Computed values

With r2SCAN+U, we obtain for triclinic Ca4TiO5 in No. 1 an enthalpy of formation of -3.12 eV/atom.
Calculations on orthorhombic TiGeRuO6 in No. 35 with r²SCAN yield a density of 5.81 g cm⁻³, an energy above the convex hull of competing phases of 35 meV atom⁻¹ and an energy of cohesion of 5.62 eV/atom.
With r²SCAN, we obtain for triclinic TlYNbO2 in No. 1 a density of 7.67 g cm⁻³, an energy above the convex hull of competing phases of 130 meV atom⁻¹ and a density of states at the Fermi level of 0.26 per eV per atom.
With r2SCAN+U+rVV10, we obtain for rhombohedral FeSbO3 in No. 148 a total magnetic moment per atom of 0.00 Bohr magnetons per atom.